Computed values

With r2SCAN, we obtain for rhombohedral NiBe₃Al₂ (R3̄m) a magnetic moment of 0.00 μB/atom.

With r²SCAN+rVV10, we obtain for BiO2 (C2/c) a magnetic moment of 0.00 μB/atom.

Calculations on orthorhombic KSr₅TaO₈ (Immm) with r2SCAN yield a magnetic moment of 0.00 μB/atom.

Calculations on cubic LiNi₂Ga (Fm3̄m) with r2SCAN yield a magnetic moment of 0.09 μB/atom.